Simulation summary

Within DFT (r2SCAN), As on Si's site next to B on Si's site in diamond cubic Si in Fd-3m is found to have an energy of the lowest-lying structure found with net charge 0 and pair distance 3.85 Å, referenced to the closest pair of -0.01 eV, an energy of the lowest-lying structure found with net charge 0 and pair distance 4.52 Å, referenced to the closest pair of 0.05 eV and an energy of the lowest-lying structure found with net charge 0 and pair distance 5.45 Å, referenced to the closest pair of 0.09 eV.

Within r2SCAN+rVV10, a random alloy of Pb$_{x}$Sc$_{1-x}$S (x = 0.5) in #225 (remark: The cell didn't keep the structure that is given, since its atoms moved up to 1.8 Å from their sites and it was strained by 10%, so its values are those of a distorted form) is found to have a ΔH$_{f}$ of -1.4 eV per atom.

Within r2SCAN with HSE06 band edges, C on N's site in Ca3AlN3 in P21/c (site 4e at 0.26 0.62 0.53) is found to have a FWHM at 300 K of the luminescence from electron capture by a centre of charge 0 of 0.47 eV.

Within DFT (r2SCAN), monazite-type yttrium phosphate(001) (terminated by a half-occupied layer of O over Y) is found to have a filled surface-state level above E$_{v}$ of 0.61 eV, an empty surface state depth below E$_{C}$ of 0.17 eV and a mean in-plane tensile surface stress of 1.1 N/m.